1. polar orthorhombic Hf₀.₅Zr₀.₅O₂(111) thin film (space group Pca2_1) with platinum (111) top and bottom electrodes shorted together, 6 cation planes thick, ordered alloy, fcc Pt strained to fit the film, abrupt single-domain model, polarization counted from cubic fluorite, with Al in place of all the outermost cations and 1/2 O removed for each outermost cation at its top interface, polarized toward the top interface: r²SCAN+rVV10 (remark: not checked against measurements) average out-of-plane polar displacement of cations relative to anions in the bulk 0.17 Å